Simulation summary

Compound & Space group & Case & Method & Result \\
\hline
hafnium titanium oxide (HfTi$_{7}$O$_{16}$) & P1, #1 & uniaxially strained by -1% along [001] & DFT-LDA & calculated smallest direct gap 2.273 eV \\
YScTaNbO$_{8}$ & P2, #3 & - & DFT (PBEsol) & calculated smallest direct gap 3.894 eV \\
corundum-type Mg4Ta2O9 & P-3c1 & -1.5% biaxial strain in the (0001) plane & B3LYP & calculated smallest direct gap 6.422 eV \\
orthorhombic BeSiN2 & Pna21 & +0.75% biaxial strain in the (001) plane & hybrid DFT (HSE06) & calculated smallest direct gap 6.708 eV; hole mass (harmonic mean over directions) 0.709 m_e; energy relative to the unstrained cell 1.672 meV/atom; mean in-plane stress, positive in tension 4.471 GPa \\
PbTiAs$_{2}$O$_{8}$ & C2/m, #12 & - & LC-ωPBE & calculated smallest direct gap 9.482 eV \\
Tl$_{2}$PdF$_{3}$Br & Amm2, #38 & - & B3PW91 & calculated smallest direct gap 3.222 eV \\
C4H12F4O2S2Pb2 & P-1 & at 4.5 GPa & mTASK & calculated smallest direct gap 6.052 eV \\
C$_{2}$N$_{4}$O$_{4}$S$_{3}$ & C2/c, #15 & under 1.5 GPa pressure & r2SCAN+D3(BJ) & calculated smallest direct gap 1.811 eV \\
Hf$_{4}$Se$_{2}$TeS$_{5}$ & Cm, #8 & - & DD-r2SCANH & calculated smallest direct gap 1.230 eV \\
PtSSe & P3m1, #156 & uniaxially strained by -0.5% along [11$\bar{2}$0] & r2SCAN+D3(BJ) & calculated smallest direct gap 0.728 eV \\
CdZnGeSe$_{4}$ & I$\bar{4}$, #82 & under biaxial strain of -3% in the (001) plane & PBEsol+D3 & calculated smallest direct gap 0.885 eV \\
CsK$_{3}$Cl$_{8}$F$_{4}$ & I4/mmm, #139 & - & HLE17 & calculated smallest direct gap 3.194 eV \\